First-principles data

PBE0 gives an As-for-S substitution (next to 3 Cd and 1 Zn) in ZnCd2S2Se (space group No. 156) (12.5% As) (remark: doubtful) a total spin moment per cell of 1 μ_B.